Crystal; Symmetry; Method; ΔHf [eV/atom]
Ag6ReCl12; R-3; r2SCAN+rVV10; -0.72